{"formula": "clean W(110)", "case": "tetraisopropoxohafnium adsorbed on a full inhibitor layer of butanethiol (bound by BuSH → C4H9* + S* + ½ H2; 2.7 per nm²), less one molecule per cell,, 1.48 nm² surface unit cell, gas-phase pressure of 10 Pa", "xc": "transition-state theory on r²SCAN+rVV10", "remark": "not checked against measurements; with estimated vibrations", "log10 of the fractional coverage of physisorbed or chemisorbed intact molecules in equilibrium with the gas at 250 °C, not counting reactions": 0.0}
{"formula": "amorphous Si3N4 with surface densities of 4.3 NH2 and 4.3 NH per nm²", "case": "isopropoxodimethylaluminium adsorbed, 1.16 nm² surface unit cell, gas-phase pressure of 10 Pa", "xc": "transition-state theory on r²SCAN+rVV10", "remark": "not checked against measurements; one patch of a glass that a learned potential made; the slab has a lower form", "log10 of the fractional coverage of physisorbed or chemisorbed intact molecules in equilibrium with the gas at 250 °C, not counting reactions": 0.0}
{"formula": "OH-terminated amorphous SiO2 (4.1 OH nm⁻²)", "case": "tricarbonyl(cycloheptatriene)molybdenum adsorbed on a full inhibitor layer of bis(dimethylamino)dimethylsilane (bound by SiMe2(NMe2)2 + H* → SiC4H12N* + C2H7N; 2.1 per nm²), 1.45 nm² surface unit cell, gas-phase pressure of 10 Pa", "xc": "transition-state theory on optB88-vdW//r²SCAN+rVV10", "remark": "not checked against measurements; one patch of a glass that a learned potential made; the slab has a lower form; with estimated vibrations", "log10 of the fractional coverage of physisorbed or chemisorbed intact molecules in equilibrium with the gas at 250 °C, not counting reactions": -4.4}
{"formula": "clean Ru(0001)", "case": "tricarbonyl(trimethylenemethane)ruthenium adsorbed on a full inhibitor layer of 2,2,6,6-tetramethyl-3,5-heptanedione (enol) (bound by Hthd → C11H19O2* + ½ H2; 1.9 per nm²), less one molecule per cell,, 1.57 nm² surface unit cell, gas-phase pressure of 10 Pa", "xc": "transition-state theory on r²SCAN+rVV10", "remark": "not checked against measurements; with estimated vibrations", "log10 of the fractional coverage of physisorbed or chemisorbed intact molecules in equilibrium with the gas at 250 °C, not counting reactions": -1.8}
{"formula": "OH-terminated amorphous HfO2 (6.7 OH nm⁻²)", "case": "(cyclopentadienyl)tris(dimethylamido)hafnium adsorbed on a full inhibitor layer of pivalic acid (bound by tBuCOOH + OH* → C5H9O2* + H2O; 3.3 per nm²), 1.19 nm² surface unit cell, gas-phase pressure of 10 Pa", "xc": "transition-state theory on optB88-vdW//r²SCAN+rVV10", "remark": "not checked against measurements; one patch of a glass that a learned potential made; with estimated vibrations", "log10 of the fractional coverage of physisorbed or chemisorbed intact molecules in equilibrium with the gas at 250 °C, not counting reactions": -7.1}
{"formula": "hydroxylated (0001) face of hexagonal wurtzite ZnO with OH in bridging positions at 5.6 groups per nm²", "case": "MoO2Cl2 adsorbed, 1.08 nm² surface unit cell, gas-phase pressure of 10 Pa", "xc": "transition-state theory on rev-vdW-DF2//r²SCAN+rVV10", "remark": "not checked against measurements; includes a rearrangement of the surface; the polar slab has an unscreened field", "log10 of the fractional coverage of physisorbed or chemisorbed intact molecules in equilibrium with the gas at 250 °C, not counting reactions": 0.0}
{"formula": "bare Mo(110)", "case": "H2 adsorbed on a full inhibitor layer of 3-hexyne (bound by hexyne → C6H9* + ½ H2; 3.3 per nm²), 1.54 nm² cell, gas at 10 Pa", "xc": "transition-state theory on r²SCAN+rVV10", "remark": "this method missed its lab check on layers' densities and losses; the reference surface relaxed to a lower form", "log10 of the fractional coverage of physisorbed or chemisorbed intact molecules in equilibrium with the gas at 250 °C, not counting reactions": -8.8}
{"formula": "hydroxylated m-ZrO2(-111), bridging OH coverage 4.5 nm⁻²", "case": "bis(ethylcyclopentadienyl)ruthenium adsorbed on a full inhibitor layer of (dimethylamino)trimethylsilane (bound by SiMe3(NMe2) + H* → SiC3H9* + C2H7N; 3.0 per nm²), 1.33 nm² surface unit cell, gas-phase pressure of 10 Pa", "xc": "transition-state theory on HSE06-D3(BJ)//r²SCAN+rVV10", "remark": "not checked against measurements; with estimated vibrations", "log10 of the fractional coverage of physisorbed or chemisorbed intact molecules in equilibrium with the gas at 250 °C, not counting reactions": -8.9}
{"formula": "OH-terminated amorphous Al2O3 (7.2 OH nm⁻²)", "case": "bis(cyclopentadienyl)dihydridomolybdenum adsorbed on a full inhibitor layer of acetic acid (bound by AcOH + OH* → C2H3O2* + H2O; 5.4 per nm²), less one molecule per cell,, 1.11 nm² surface unit cell, gas-phase pressure of 10 Pa", "xc": "transition-state theory on rev-vdW-DF2//r²SCAN+rVV10", "remark": "not checked against measurements; one patch of a glass that a learned potential made; the reference layer relaxed to a lower form; the slab has a lower form; with estimated vibrations", "log10 of the fractional coverage of physisorbed or chemisorbed intact molecules in equilibrium with the gas at 250 °C, not counting reactions": -7.5}
{"formula": "bare C54-TiSi2(001)", "case": "HfCl4 adsorbed on a full inhibitor layer of ethanol (bound by EtOH → C2H5O* + H*; 5.1 per nm²), 1.57 nm² cell, gas at 10 Pa", "xc": "transition-state theory on optB88-vdW//r²SCAN+rVV10", "remark": "not checked against measurements; the slab has a lower form; with estimated vibrations", "log10 of the fractional coverage of physisorbed or chemisorbed intact molecules in equilibrium with the gas at 250 °C, not counting reactions": -9.0}
{"formula": "pristine TiN(100)", "case": "HfCl4 adsorbed on a full inhibitor layer of butylphosphonic acid (bound by BuPO3H2 → PC4H10O3* + ½ H2; 5.6 per nm²), 1.78 nm² surface unit cell, gas-phase pressure of 10 Pa", "xc": "transition-state theory on optB88-vdW//r²SCAN+rVV10", "remark": "not checked against measurements; its electronic state is in doubt; with estimated vibrations", "log10 of the fractional coverage of physisorbed or chemisorbed intact molecules in equilibrium with the gas at 250 °C, not counting reactions": -9.3}
{"formula": "clean Cu(111)", "case": "tricarbonyl(trimethylenemethane)ruthenium adsorbed on a full inhibitor layer of trichloro(propyl)silane (bound by Si(nPr)Cl3 → SiC3H7Cl2* + Cl*; 2.0 per nm²), less one molecule per cell,, 1.48 nm² surface unit cell, gas-phase pressure of 10 Pa", "xc": "transition-state theory on optB88-vdW//r²SCAN+rVV10", "remark": "not checked against measurements; with estimated vibrations", "log10 of the fractional coverage of physisorbed or chemisorbed intact molecules in equilibrium with the gas at 250 °C, not counting reactions": -6.9}